Simulation summary

* CdTe [F-43m], in tension along [111], other stresses relaxed: r2SCAN length of the most stretched Cd–Te bond at 12.5% tensile strain 3.049 Å, length of the most stretched Cd–Te bond at 15% tensile strain 3.152 Å, length of the most stretched Cd–Te bond at 15.7% tensile strain 3.185 Å, length of the most stretched Cd–Te bond at 16.2% tensile strain 3.215 Å, length of the most stretched Cd–Te bond at 16.9% tensile strain 3.255 Å, length of the most stretched Cd–Te bond at 17.5% tensile strain 3.297 Å